Simulation summary

DFT-r2SCAN predicts that ScTc (space group Pm-3m) (remark: the magnetic order is undecided) has a net spin moment of 0.50 μ_B/atom.
r2SCAN, from the optical spectrum predicts that orthorhombic HgNa (space group Cmmm, no. 65) has a Drude plasma frequency of 6.51 eV.
DFT-r2SCAN gives Ni3ZnGa2 (space group P6/mmm) an intrinsic resistivity at 300 K of 9.3 μΩ-cm.
DFT-r2SCAN gives Ba3SrSn3Si (space group Pmn21) a ρ_calc of 5.02 g/cm³, a decomposition energy (negative if stable) of 54 meV per atom, an E_coh of 3.51 eV/atom and a DOS(EF) of 0.24 per eV per atom.
DFT-r2SCAN predicts that rhombohedral Nb₄BAs₃ (space group R3m, no. 160) has an atomic volume of 16.2 A^3/atom.
DFT-r2SCAN predicts that tetragonal MoNbCsO₆ (space group P4₁, no. 76) has a ΔEf of -2.54 eV/atom.
r2SCAN+rVV10 predicts that monoclinic Pb₄SeBr₆ (space group Cm, no. 8) has an atomic volume of 30.7 A^3/atom.
DFT-r2SCAN gives tetragonal PdLi₄H₄ (space group P4/mmm, no. 123) an atomic volume of 9.0 A^3/atom.
DFT-HSE06 gives orthorhombic InCdBr₃ (space group Pnma, no. 62) a calculated energy gap of 2.67 eV.
rev-vdW-DF2 gives orthorhombic SbI₂F (space group Imm2, no. 44) a ρ_calc of 4.74 g/cm³ and a decomposition energy (negative if stable) of 58 meV per atom.
DFT (LDA) predicts that orthorhombic ZrMg₂S₄ (space group Cmmm, no. 65) has an atomic volume of 19.3 A^3/atom.
rev-vdW-DF2 gives monoclinic SnCa₃Ge₂Te₆ (space group Pm, no. 6) a ΔEf of -0.91 eV/atom.